rev-vdW-DF2 gives a bilayer of HfSSe (S-Hf-Se from the bottom) on HfSe2 in AbC CbA stacking (sites lettered from the bottom, anions in capitals, strained to a common lattice) (remark: not checked against measurements) a Δφ (electrostatic potential in vacuum, above minus below) of -51.6 mV. PBEsol ΔSCF on r2SCAN+rVV10 geometries gives a surface O atom (bonded to Ga, and to Si of the adsorbate; 0.3 Å above the adsorbate-free surface's top heavy atom) beside reacted SiHCl3 (split into Cl2HSi (on Ga and O) and Cl (on Ga)) on bare β-Ga2O3(010) (coverage 0.73 per nm²) (remark: its lab check passed, but had no case like this; the surface is metastable, as it has a lower form; other products may be lower) an O 1s core-level binding energy (CLBE, from the surface's pre-adsorption vacuum level, aligned to one measured peak) of 537.97 eV and an O 1s relative binding energy (substrate line set to zero) of 1.55 eV. r2SCAN on HSE06 geometries predicts that Ga on As's site next to Te on As's site in zinc-blende GaAs (F-43m) (charge 0, spin 1/2, about Cs symmetry, nucleus: Te with 4 Ga at 2.67 to 2.77 Å, part of the defect, 3.94 Å from the atom with the most spin) has an atomic spin population (Voronoi partitioning) of 0.046 electrons. r2SCAN+rVV10 gives the ligand transfer F* + SiCl2(CH3)2 → Cl* + SiFCl(CH3)2, which hands Cl to the added Ga atom (originally bonded to 6 F) on GaF$_{3}$(01$\bar{1}$2) + 1 GaF$_{3}$ unit (cell area 2.01 nm²) a Bader charge of the reacting F at the TS of -0.83 e, a Bader charge of the reacting Si at the TS of 2.94 e and a Bader charge of the reacting Cl at the TS of -0.60 e. LAK on r2SCAN geometries predicts that a Ga atom (bonded to 4 O; 3.99 Å from the defect) at an O vacancy (charge 0; the missing O was bonded to 2 Ga and 1 Zn; nearest metals Ga at 1.5 Å, Ga at 1.6 Å, Zn at 3.3 Å, Ga at 3.3 Å and Ga at 3.5 Å) in non-crystalline Ga-Zn oxide of metal composition Ga:Zn = 2:1 (remark: such values missed their lab check; a learned potential made the glass) has a quadrupole interaction constant C_Q of the ⁷¹Ga nucleus of 19.7 MHz. PBEsol ΔSCF on r2SCAN+rVV10 geometries predicts that a C atom (bonded to H, 2 C and Ru; one of 4 alike) of intact adsorbed Ru(EtCp)2 on clean Rh(111) (adsorbate coverage of 1.01 per nm²) (remark: not checked against measurements; partly dissociated, with a bond stretched by over 18%) has a core-level C 1s binding-energy shift (relative to C bonded to H, 2 C and Ru in gaseous Ru(EtCp)2, a mean over 4 such atoms, after adding the adsorbate-free surface's work function) of 0.04 eV. r2SCAN meta-GGA gives an O atom (bonded to 2 In and 1 Zn; 2.99 Å from the defect) at an O vacancy with one H 4.0 Å away (charge -1; as H on metal; the missing O was bonded to 2 In and 2 Zn; the metals nearest to the vacant site are Ga at 1.6 Å, In at 1.6 Å, Zn at 2.1 Å, Ga at 3.2 Å and Zn at 3.4 Å) in In-Ga-Zn oxide (amorphous, 3:1:1 metal atomic ratio) (remark: such values missed their lab check; a learned potential made the glass; it may ionize in a larger cell; metals trap two of the electrons, and in HSE06 such forms are almost never as stable as charge +1; the sign means little, as η is near 1) a C_Q(¹⁷O) of -3.23 MHz and an EFG asymmetry parameter η of 0.97. DD-r2SCAN predicts that the Al$_\text{Si}$–Zr$_\text{Si}$ complex in low quartz (silicon dioxide) (net spin moment: 1 μB for charge 0, 0 μB for charge -1) (remark: the pair isn't bound at some charges; such values missed their lab check) has a Franck–Condon energy E$_{FC}$ in final charge state 0, from the ground-state geometry of initial charge state -1 of 1.59 eV, a Huang–Rhys factor on the q = 0 potential energy surface, starting from the q = -1 structure of 45, an effective harmonic phonon energy of the q = 0 potential energy curve in the 0/-1 configuration coordinate diagram of 30 meV, a Franck–Condon energy E$_{FC}$ in final charge state -1, from the ground-state geometry of initial charge state 0 of 1.74 eV, a Huang–Rhys factor on the q = -1 potential energy surface, starting from the q = 0 structure of 43 and an effective harmonic phonon energy of the q = -1 potential energy curve in the 0/-1 configuration coordinate diagram of 35 meV. r2SCAN+rVV10 gives a shorted capacitor of polar (Pca21) ZrO2 (001) between W(110) electrodes (8 cation planes thick, bcc W strained to fit the film, abrupt single-domain model, polarization counted from cubic fluorite, with 1/2 O added for each outermost cation at its top interface, at the top electrode) (remark: this method missed its lab check; includes any change in the interface's bonding) an n-type SBH difference between polarization states (away from minus toward the electrode) of 0.26 eV and an effective screening length of 0.021 Å. r2SCAN meta-GGA gives a Ga DB backed by three N atoms near the interface of SiO$_{2}$ with the polar faces of GaN (0.7 Å into the GaN from interface 1, the Ga face, (0001), of GaN against SiO2, total charge 0, reaction: among the atoms of Ga-H + HCl, a step that breaks Ga-H and O-H and forms Ga-Cl and H-H) (remark: one path at one site in one model; not checked against measurements) a reaction energy, ΔE of -0.14 eV. PBE0-D3(BJ)/SMD//B3LYP-D4 gives the Si–N scission reaction between F⁻ and a water-solvated silicon nitride cluster (SiF3-NHSi(OH)3) (microsolvated by 3 extra waters, 1 mol/L etchant, associative route) (remark: this method missed its lab check; ωB97M-V's Si-N barriers are far below those from measured etch rates) an effective activation Gibbs energy at 25 °C (maximum rise above the lowest preceding minimum, reactants included) of 44.2 kJ mol⁻¹ and a log10 of the Eyring rate constant per bond (s⁻¹) at 25 °C and 1 M etchant of 5.0. HSE06 hybrid DFT gives S on O's site next to a vacancy of O in monoclinic HfO2 (P21/c) (on the O site with 3 Hf neighbours at a mean 2.08 Å and the O site with 3 Hf neighbours at a mean 2.08 Å, net spin 0 μB at charge 0 and 1 μB at charge -1, in a metastable form at charge 0) (remark: one charge is never the lowest (negative U); such barriers missed their lab check, and real ones can be far lower) a classical activation energy for electron capture at charge 0, from the CC diagram of 0.06 eV. r2SCAN molecular dynamics gives one impact of a neutral 25 eV Ar atom on GaN(0001) with 0.75 ML Cl (three per four top-layer Ga atoms) (0° incidence, targeted 0.1 Å from the highest atom, which is Cl, passing 0.13 Å from Cl 2.1 Å over the top and 0.40 Å from Ga level with the top, 0 K slab, when the force on the projectile peaks) (remark: the total energy wasn't well conserved; one trajectory, not a mean) a projectile's kinetic energy of 6.91 eV. DFT (PBEsol) gives CoFe (Pm-3m) (in tension along [100], other stresses relaxed) a frequency of the softest non-translational phonon mode in a small supercell under 10% tensile strain (negative values denote imaginary modes) of 1.80 THz. r2SCAN meta-GGA gives Si on B's site next to interstitial H in cubic BAs (F-43m) (in its lowest form at each charge) (remark: not checked against measurements) a lowest principal elastic dipole moment at charge 0 (positive sign: defect expands the lattice) of 8.4 eV, an intermediate principal elastic dipole component, charge 0 (sign convention: positive = expansive) of 17.1 eV and a maximum eigenvalue of the elastic dipole tensor P$_{ij}$ for q = 0 (positive = expansive) of 17.1 eV. r2SCAN meta-GGA predicts that magnesium aluminum oxide (MgAl$_{2}$O$_{4}$) (Fd$\bar{3}$m) (spinel structure, shear on (111) along [1$\bar{1}$0], other stresses relaxed) has a normal strain ε$_{n}$ across the shear plane at γ = 1.4% of 0.0 %, a normal strain ε$_{n}$ across the shear plane at γ = 3.5% of 0.0 %, a normal strain ε$_{n}$ across the shear plane at γ = 7% of 0.0 %, a normal strain ε$_{n}$ across the shear plane at γ = 10.5% of 0.0 %, a normal strain ε$_{n}$ across the shear plane at γ = 14% of 0.0 % and a normal strain ε$_{n}$ across the shear plane at γ = 17.5% of -0.1 %. DFT (PBEsol) predicts that the silicon vacancy defect on the (001)-oriented surface of ThSi$_{2}$-type LaSi$_{2}$ terminated by Si atoms (most stable termination, unreconstructed) (remark: the same calculation in r2SCAN missed its lab check on pure metals' adatoms; its lowest form is 2 × Si vacancy plus Si adatom; this ideal face wouldn't be stable in equilibrium) has a hopping barrier in the slower of two perpendicular in-plane directions of 1.38 eV, a migration barrier counted from the lowest metastable state on its path (along the slower of two perpendicular surface axes) of 1.08 eV, a migration energy barrier ΔE$_{m}$ for the faster of two perpendicular axes in the surface plane of 1.34 eV and a migration barrier counted from the lowest metastable state on its path (along the faster of two perpendicular surface axes) of 1.04 eV. RPBE on rescaled r2SCAN geometries predicts that a free-standing 0.48 nm diameter [10-10] nanowire of Re (P63/mmc) (6 atoms per repeat) (remark: functionals differ widely on its moments) has a max. site magnetic moment of 0.00 μ_B. rev-vdW-DF2 predicts that an adlayer of dmbd on Al/Ru-terminated RuAl(110) (1.01 nm² cell, dmbd: 2,3-dimethylbutadiene) has a Φ(θ = 1.0 nm⁻²) of 4.28 eV, a mean Bader charge per adsorbate at 1.0 per nm² of -0.46 e, a Φ(θ = 2.0 nm⁻²) of 3.59 eV, a mean Bader charge per adsorbate at 2.0 per nm² of -0.66 e, a Φ(θ = 3.0 nm⁻²) of 3.26 eV and a mean Bader charge per adsorbate at 3.0 per nm² of -0.85 e. rev-vdW-DF2 gives H/WSi$_{2}$(112) (adatom, Si-terminated tetragonal substrate, preadsorbed Si at 7.2 nm⁻²) (A = 1.24 nm²) (remark: this method missed its lab check on clean surfaces; the surface itself rearranges; an adsorbed state may be short-lived) a formation energy with H$_{2}$(g) as the reference state of -0.40 eV and a ΔE$_{ads}$ relative to the clean surface (positive = weaker adsorption) of 0.17 eV. r2SCAN+rVV10 gives tetragonal (P42/nmc) HfO2 with Ba on 6.25% of the cation sites and W on 6.25% of the cation sites (stress-free, one quasi-random Hf28Ba2W2O64 cell) (remark: the tetragonal cell is distorted, and is tetragonal only on average) a theoretical density of 10.118 g/cc and an effective polar phonon frequency ω$_{eff}$ of 226 cm⁻¹. HISS predicts that a germanium dangling bond back-bonded to three germanium atoms near the interface of HfO$_{2}$ with Ge(001) (0.6 Å into the Ge from interface 1, the upper (001) face of Ge against HfO2, total charge 0, reaction: Ge• + HCl → Ge-Cl + H) (remark: one path at one site in one model; the released atom ends up bonded, not free; an end point may not be fully relaxed; more than one step, with one saddle converged; not checked against measurements) has a barrier height for the reverse reaction of 0.51 eV. r2SCAN+rVV10 predicts that one Kr atom in amorphous GeSe2 (at one cell's bottleneck, centred 2.55 Å from the nearest atom of the undisturbed glass, closest contact Kr to Se 3.06 Å, at the transition state) (remark: a learned potential made the glass) has a highest harmonic normal-mode frequency of the gas species with the glass network fixed of 130 cm⁻¹ and a 2nd highest harmonic eigenfrequency of the guest with the glass immobilised of 80 cm⁻¹. HSE06 ΔSCF on r2SCAN geometries gives the point defect Re$_\text{Ti}$ in tetragonal strontium titanium oxide (charge +3, atom: Ti with 6 O at 1.92 to 2.00 Å, 5.5 Å from the defect) (remark: such values missed their lab check, which had only other elements) a Ti 2p core-level shift relative to the perfect crystal of 0.10 eV.